Computed values

Calculations on CaAg6Ge2 (P4/mmm, No. 123) with r2SCAN+SOC yield a heat of formation of -0.16 eV per atom. Calculations on Ir3CuAl4 (I4/mmm, No. 139) (I4/mmm site ordering, fraction of unlike pairs = 50%) with DFT-r2SCAN yield a heat of formation of -0.84 eV per atom.